Simulation summary

| Crystal | Symmetry | System | Theory | Remark | Result |
|---|---|---|---|---|---|
| CoPSe(010) slab | Pca21, no. 29 | 11.1 Å thick film | HISS | - | computed minimum vertical band gap 2.005 eV |
| TiCu2(010) slab | Cmcm, no. 63 | 9.0 Å thick film | HSEsol | - | DOS within ~0.4 eV of EF 0.432 states/eV per atom |
| K2MgH4 | I4/mmm | (001) surface, 13.4 Å film | HSE06 hybrid DFT | - | computed E_gap 3.5 eV |
| Zr2Co3Al | P63/mmc | (10-10) surface, 4.4 Å film | DFT (PBEsol) | - | DOS within ~0.2 eV of EF 1.254 states/eV per atom; DOS spin polarization near EF -23.32 %; highest spin moment of any atom 0.743 μ_B |
| Sc3Hf2NbN6(010) slab | C2/m, no. 12 | 14.1 Å thick film | BEEF-vdW | doubtful: it includes the strain energy of another functional's geometry | surface formation energy 2.8 J/m² |
| Ga6P4AsSb | P3m1 | neutral P vacancy (site 4 of 4), 36-atom cell | MS-PBEl | doubtful | net spin magnetic moment per cell 1.001 μ_B; highest spin moment of any atom 0.110 μ_B |
| Hf4NbN4 | I4/m | - | DFT (PBEsol) | without LO-TO splitting | highest-frequency Γ mode without LO–TO splitting 587 cm-1 |
| Pd5Ni | R32, no. 155 | silver substituting for palladium (next to 3 Ni and 9 Pd), 1 out of 20 | HSE06 hybrid DFT | - | DOS within ~0.4 eV of EF 0.607 states/eV per atom; DOS spin polarization near EF -51.69 %; net spin magnetic moment per cell 9.938 μ_B; highest spin moment of any atom 1.575 μ_B |